First-principles data

Compound; Space group; Case; Theory; Remark; Formation enthalpy [eV atom⁻¹]
BiAg3Se4; Pc; -; MACE-MPA-0 (machine-learned potential); -; -0.08
PbIr2; Pnma; -; r2SCAN meta-GGA; -; 0.51
PtCoFe9Mn; I4/mmm; I4/mmm chemical order, 0% hetero-pairs; DFT (PBEsol); -; 0.01
Ga3InB3As7; R3m; -; r2SCAN meta-GGA; -; -0.04
lithium hexafluoroniobate (LiNbF6); R-3; -; DFT-LDA; doubtful: it includes the strain energy of another functional's geometry; -3.37
Sc2PBi; P63/mmc; -; optB88-vdW; -; -1.15
Ru4NiSi5; C2/m; -; r2SCAN meta-GGA; -; -0.50
C8H6I4; P-1; -; r²SCAN+D3(BJ); -; -0.05